Calculated properties

Within LAK on r2SCAN geometries, an O atom (bonded to 1 In and 2 Ga; 3.88 Å from the defect) at interstitial H (charge -1; as a hydroxyl; nearest metals In at 2.6 Å, In at 2.7 Å, In at 2.9 Å, Ga at 3.1 Å and In at 3.3 Å) in reduced-density amorphous InGaZnO$_{4}$ (ρ = 5.53 g cm⁻³) (remark: such values missed their lab check; a learned potential made the glass; metals trap two of the electrons, and in HSE06 such forms are almost never as stable as charge +1) is found to have a C_Q (e²qQ/h) of ¹⁷O of 4.64 MHz.